Compound  Space group  Theory  ΔEf [eV per atom]
Ti₃W₄C₇  P6₃/mmc  r2SCAN meta-GGA  -0.53